{"formula": "a-SiO2 (4.1 OH nm⁻²) with adsorbed Mo(CO)5 formed from Mo(CO)6 by release of CO", "case": "reaction Mo(CO)5* + H2 → Mo(CO)5(H2) (which leaves the surface), at a gas pressure of 10 Pa, in a 1.45 nm² simulation cell", "xc": "transition-state theory on optB88-vdW//r2SCAN+rVV10", "remark": "not checked against measurements; one patch of a glass that a learned potential made; the slab has a lower form", "Arrhenius activation energy of the reaction from the adsorbed state at 250 °C [eV]": 0.46, "base-10 logarithm of the unimolecular rate constant from the adsorbed state in s⁻¹ at 250 °C": 6.2, "common logarithm of the rate coefficient for the reverse process (per second) at 250 °C": 11.1, "activation energy from the local Arrhenius slope for gaseous product desorption at 250 °C [eV]": 0.85, "decadic logarithm of the rate constant for release of the gaseous product from the surface in s⁻¹ at 250 °C": 9.8, "log10 of the reaction probability per impingement at T = 250 °C": -6.3}